Computed values

compound  space group  case  theory  remark  result
reaction Ni(iPr-amd)2* → Ni(iPr-amd)* + iPr-amd* on Al/Ni-terminated NiAl(110) precovered with 4.9 C2H5 per nm²  -  1.64 nm² cell, iPr-amd: N,N'-diisopropylacetamidinate  harmonic transition-state theory on rev-vdW-DF2  this method missed its lab check on clean surfaces' barriers; the barrier may be too high, as the path starts above the reactants' lowest state; may be too fast, as any rise to the separated fragments isn't counted  log10 kf(200 °C) in s⁻¹ -20.1; log10 kf(300 °C) in s⁻¹ -14.4; log10 kf(400 °C) in s⁻¹ -10.3; log10 of the reactive sticking probability at 300 °C, assuming no blocking by the layer -25.9
dissociation of adsorbed MoF₂ into adsorbed MoF and F on Mo/Si-terminated tetragonal MoSi₂(110)  -  -  RPBE//rev-vdW-DF2  -  barrier height from the adsorbed reactant to the transition state 0.56 eV
transition state of the gas-phase ligand exchange W((CH3)3CN)2(N(CH3)2)2 + BH3 → WH((CH3)3CN)2(N(CH3)2) + BH2N(CH3)2  -  spin multiplicity 1, reaction step 2/2  ωB97X-D3(BJ)  -  imag. freq. (abs. value) 112 cm^-1; W–B bond length (additional bond between the reactants) 3.04 Å; Mayer bond index of the additional W–B bond joining the two reactants 0.14; total Hirshfeld charge of the reactant 1 fragment 0.15 e
diffusion of the pair of substitutional S and a vacancy on Ni sites along the coincidence interface of NiAl(110) with two sheets of graphene  -  9:20 coincidence cell, 30° rotation, graphene strained 0.8% and -1.2%  RPBE+D4  the same calculation in r2SCAN missed its lab check; an idealized interface  segregation energy referenced to the identical defect in bulk NiAl (negative values favor segregation) -2.63 eV
otherwise clean GaAs(001) with the α variant of the centred 4×4 reconstruction  -  reaction AsH3(g) + Cl* → AsH2* + HCl(g) (exchange with a surface group; the molecule's H atom bonds to the surface group's Cl atom, and the rest of the molecule stays on the surface) at a surface Ga atom, neighbouring As bonded to H, the block's central dimer, 1.28 nm² in-plane cell  r2SCAN+rVV10  not checked against measurements; includes a rearrangement after desorption  desorption energy E_des (gaseous product) -0.18 eV
Al1 Rh1  Pm3̄m, no. 221  W at the Rh position (WRh)  RPBE on r2SCAN geometries  not checked against measurements  dissolution energy of W with elemental bulk W and Rh as reference states 2.94 eV
Pca2_1 Hf₀.₅Zr₀.₅O₂(111) ferroelectric capacitor with Ir(111) electrodes under short-circuit boundary conditions  -  6 cation planes thick, ordered alloy, fcc Ir strained to fit the film, abrupt single-domain model, polarization counted from cubic fluorite, with 1/2 O added and 1/2 H added for each outermost cation at its top interface, polarized away from the top interface  PBEsol on r2SCAN+rVV10 geometries  the same calculation in HSE06 missed its lab check  electron Schottky barrier height with polarization pointing away from the interface 2.24 eV; electron SBH at the interface on the head side of the polarization vector 2.02 eV; p-type SBH (polarization away from the interface) 1.78 eV; φBp at the interface where P points from the film into the electrode 2.01 eV
fluorinated wurtzite ZnO(10-10), with 11.9 F per nm²  -  ligand transfer F* + SiHCl3 → Cl* + SiHFCl2, which hands Cl to a top Zn atom (originally bonded to 4 F and 1 O), 1.34 nm² cell  rev-vdW-DF2//r2SCAN+rVV10  not checked against measurements; the ligand ends on another atom; the surface is metastable, as it has a lower form  E_rxn, isolated reactants to isolated products -1.01 eV